Calculated properties

## polar orthorhombic (Pca21) ZrO$_{2}$, (111) thin film, +1% biaxial misfit strain, collective polarization reversal passing through the tetragonal structure
HSE06 on r2SCAN+rVV10 geometries results
remark: not checked against measurements
polarization switching barrier: 37.4 meV per formula unit

## polar orthorhombic (Pca21) Hf0.5Zr0.5O2 with Ti on 6.25% of the cation sites, (111) film at +1% biaxial strain, one quasi-random Hf15Zr15Ti2O64 cell, uniform polarization reversal with oxygen crossing the cation planes, through Pbcm
HSE06 on r2SCAN+rVV10 geometries results
remark: not checked against measurements
polarization switching barrier: 178.3 meV per formula unit

## polar o-ZrO$_{2}$ co-doped with cation-site Nb (3.12%) and anion-site N (1.56%), σ = 0, one Zr$_{31}$NbO$_{63}$N SQS supercell, coherent polarization reversal with polar/spacer layer exchange
PBEsol results
remark: not checked against measurements; another path to the same state is lower
polarization switching barrier: 103.0 meV per formula unit

## La–Si co-doped polar o-phase ZrO$_{2}$ (Pca2_1) with La on 6.25% and Si on 3.12% of cation sites, compensated by vacancies on 1.56% of O sites, zero external stress, single Zr$_{29}$La$_{2}$SiO$_{63}$ SQS cell, concerted ferroelectric switching via tetragonal geometry
LDA results
remark: not checked against measurements; probably an upper bound
polarization switching barrier: 25.4 meV per formula unit